Computed values

binary-encounter-Bethe (BEB) theory on G0W0 levels//ωB97X-D3(BJ) gives gaseous MoHF (name: fluorohydridomolybdenum) (remark: not checked against measurements) a total electron impact ionisation cross-section at 70 eV of 7.57 Å², a total electron impact ionisation cross-section at 100 eV of 7.45 Å², a total electron impact ionisation cross-section at 200 eV of 6.12 Å², a total electron impact ionisation cross-section at 500 eV of 3.73 Å² and a total electron impact ionisation cross-section at 1000 eV of 2.30 Å².
ωB97M-V//ωB97X-D3(BJ) predicts that the gas-phase insertion Ti(CH3)2Cp2 + SiCl2 → Ti(SiCl2CH3)(CH3)Cp2 (remark: this method missed its lab check on transition metals' reaction enthalpies) has a ΔH of reaction at 298 K of -236.8 kJ/mol, a ΔG of reaction at 100 °C and 1 bar of -165.2 kJ/mol, a ΔG of reaction at 200 °C and 1 bar of -145.8 kJ/mol, a ΔG of reaction at 300 °C and 1 bar of -126.5 kJ/mol and a ΔG of reaction at 400 °C and 1 bar of -107.3 kJ/mol.
r2SCAN meta-GGA predicts that an added Mg atom in borophosphosilicate glass, 3 B + 2 P per 14 Si (defect charge +2, energetically preferred site of each cell, arithmetic mean over cells) (remark: the glass is a bond-switching model) has a Bader charge of Mg of 1.79 e and a N↑ − N↓ of 0.0 μ_B.
r2SCAN meta-GGA predicts that an In atom (bonded to 5 O and 1 H; to 5 O without the defect; 2.00 Å from the defect) at an O vacancy holding one H (charge +1; as H on metal; the missing O was bonded to 1 In and 2 Ga; nearest metals Ga at 1.9 Å, In at 2.1 Å, Ga at 2.4 Å, Zn at 2.8 Å and In at 3.6 Å) in amorphous In-Ga-Zn oxide (In:Ga:Zn = 1:2:1) (remark: such values missed their lab check, which had only other elements; a learned potential made the glass) has a ¹¹⁵In nuclear quadrupole coupling constant (C_Q) of -315 MHz and a ηQ of 0.55.
LC-ωPBE-D3(BJ)/SMD//B3LYP-D4 with no outer waters gives the aqueous conversion of [Hf(C6H4O2)(H2O)6]²⁺ (dodecahedral, singlet, ligand bound by 2 phenolic O) to [Hf(C6H4O2)(H2O)5]²⁺ (capped trigonal prismatic, singlet, ligand bound by 2 phenolic O) (balanced by liquid water; ligand, in any protonation state: catecholate) (remark: not checked against measurements) a ΔG° at 25 °C of -5.0 kJ/mol.
r2SCAN+rVV10 gives a top Zn atom (originally bonded to 5 F) carrying 2 OH (the surface has 2 F fewer) on (110) surface of ZnF₂ (A = 1.65 nm² per surface cell) an atoms-in-molecules (AIM) Bader charge of Zn of 1.45 e, a total net charge on the ligands (Bader) of -1.23 e, an outward atomic displacement of Zn of 0.07 Å, a bond length from the Zn atom to its nearest bonded surface atom of 1.98 Å and a number of remaining Zn–surface bonds of 3.
harmonic transition-state theory on optB88-vdW//rev-vdW-DF2 predicts that the reaction SiCl4* → SiCl3* + Cl* on Si-terminated CoSi2(111) precovered with 9.0 Cl per nm² (1.12 nm² cell) (remark: the same calculation in rev-vdW-DF2 missed its lab check on clean surfaces' barriers; the barrier may be too high, as the path starts above the reactants' lowest state; the saddle has no imaginary mode on a rigid slab; the surface itself rearranges; the layer rearranges into a higher form than its reference, and a lower one may exist; may include a further rebuilding of the surface; the saddle is mainly another motion than the bond's breaking; may be too fast, as any rise to the separated fragments isn't counted) has a log10 of the unblocked reaction probability per gas-surface encounter at 300 °C (no blocking by the layer) of -25.7.
rev-vdW-DF2 predicts that an ordered monolayer of the amine C4H11N (R-NH2 → RNH2*, R = butyl) on bare (0001)-oriented titanium surface (coverage 5.39 molecules nm⁻², 2 per surface cell) (remark: this kind of calculation missed its lab check; r2SCAN+rVV10's magnetism here may be an artefact; without spin, though the layer may be magnetic) has a film thickness from the topmost atom of the uncoated substrate to the topmost atom of the monolayer, ignoring hydrogen of 7.6 Å.
r2SCAN on r2SCAN+rVV10 geometries gives 2H-MoS₂ (P63/mmc) with a substitutional Cl_S density of 5.8×10²⁰ cm⁻³ (1.56% of the S sublattice) (bulk, supercell with neutral dopants, fixed undoped r2SCAN+rVV10 lattice, Wyckoff site symmetry m, spin-orbit coupling omitted) (remark: not checked against measurements; another form is close in energy, and other methods may prefer it; one dopant per cell can't show mixed charge states) a number of delocalized host-band carriers per dopant atom of 0.00.
r2SCAN ΔSCF on r2SCAN+rVV10 geometries gives an Al atom (in C4H10Al; bonded to 2 C, and to Ge of the surface) of reacted AlEt3 (split into C4H10Al (on Ge) and C2H5 (on Ge)) on Ge(100)-p(2×2) (clean, buckled dimers) (surface coverage 0.78 nm⁻²) (remark: its lab check passed, but had no case like this; its calibration, in a metal, may not carry over; other products may be lower) an Al 2p3/2 binding energy (referenced to the vacuum level of the adsorbate-free surface, calibrated to one measured line) of 77.81 eV.
PBEsol on r2SCAN+rVV10 geometries gives SrTiO₃ in the perovskite structure with 2 Na and 2 Ta substituting for Sr and Ti, respectively, per 8 f.u. (monoclinic Cm, one special quasirandom structure, stress-free, pseudocubic axes a ≤ b ≤ c) (remark: not checked against measurements) an average Born effective charge of Ti along the a axis of 6.70 e, an average Z*bb(Ti) of 6.87 e, a mean Born effective charge Z*cc of Ti of 6.87 e, an average Born effective charge of Ta along the a axis of 7.71 e, an average Z*bb(Ta) of 8.04 e and a mean Born effective charge Z*cc of Ta of 8.04 e.
r2SCAN ΔSCF on r2SCAN+rVV10 geometries gives an N atom (bonded to 2 C and Si, and to Cu of the surface) of intact adsorbed SiH3(NMe2) on bare (111)-oriented copper surface (surface coverage 1.14 nm⁻²) (remark: not checked against measurements) a core-level N 1s binding-energy shift (relative to N bonded to 2 C and Si in gaseous SiH3(NMe2), after adding the adsorbate-free surface's work function) of -0.55 eV, an initial-state part of the N 1s shift (relative to N bonded to 2 C and Si in gaseous SiH3(NMe2), after adding the adsorbate-free surface's work function) of 2.16 eV and a final-state (screening) part of the N 1s shift (relative to N bonded to 2 C and Si in gaseous SiH3(NMe2), after adding the adsorbate-free surface's work function) of -2.71 eV.